First-principles data

Compound; Case; Functional; Remark; Log10 of the zero-point-corrected reverse rate per second (at 125 °C); Log10 of the zero-point-corrected reverse rate per second (at 400 °C)
a Si dangling bond (backed by two Si and one Ge) near the interface of SiO2 on Si0.75Ge0.25(110) strained to Si; 0.8 Å into the Si0.75Ge0.25 from interface 2, total charge 0, reaction: Si• + H2O → Si-OH + H; r²SCAN + transition-state theory with a kT/h prefactor; "one path at one site in one model; the bonds that change differ from those named; the released atom ends up bonded, not free; not checked against measurements"; 8.1; 10.3